Computed values

Task: estimate the r2SCAN result for Pd₄Pt (No. 87).
Answer: Vzz(Pt) 0.06 ×10²¹ V/m² and asymmetry parameter η of the Pt EFG tensor 0.00

Task: estimate the r2SCAN result for Sc2Pt2Ag (P4/mbm).
Answer: Vzz(Pt) 14.8 ×10²¹ V/m² and asymmetry parameter η of the Pt EFG tensor 0.02